Simulation summary

When a neutral Nb-on-vanadium antisite (site 2 of 3) in N2NbV (P-6) (36-atom cell, chemical potentials of the pure elements) is calculated with SevenNet-0 (machine-learned potential), the energy of formation is 0.1 eV.
We ran MACE-MPA-0 (machine-learned potential) on neutral interstitial Hg in Ba2CuHgO4 (P4/mmm) (32-atom cell, chemical potentials of the pure elements) and found that its energy of formation is 1.5 eV.
When a neutral Hf-on-Nb antisite in C5Hf3Nb2 (C2/m) (30-atom cell, chemical potentials of the pure elements) is calculated with DFT (PBEsol) (remark: doubtful: it relaxed to a cell whose proportions differ from the given one's by over 8%), the energy of formation is -0.7 eV.
We ran DFT (PBE) on a neutral Fe monovacancy (next to 4 B, 4 Co and 7 Fe) in B2CoFe3 (Fmm2) (36-atom cell, chemical potentials of the pure elements) and found that its energy of formation is 1.9 eV.
We ran r²SCAN+rVV10 on a neutral Ge monovacancy (next to 2 Ge and 2 Si) in ordered Si0.5Ge0.4Sn0.1 (Imm2) (50-atom cell, chemical potentials of the pure elements) (remark: doubtful: it includes the strain energy of another functional's geometry) and found that its energy of formation is 3.5 eV.
We ran DFT-LDA on a neutral Mo vacancy in PtMoSe3Te (P3m1) (24-atom cell, from the pure elements) (remark: doubtful: it includes the strain energy of another functional's geometry) and found that its energy of formation is 3.4 eV.
We ran DFT-LDA on a neutral Fe vacancy in CsFeS2 (Imm2) (32-atom cell, from the pure elements) (remark: doubtful: it includes the strain energy of another functional's geometry) and found that its energy of formation is 3.5 eV.
When a neutral Mg monovacancy in CdMgO6SiSn (R3) (70-atom cell, chemical potentials of the pure elements) is calculated with DFT (PBEsol), the energy of formation is 8.2 eV.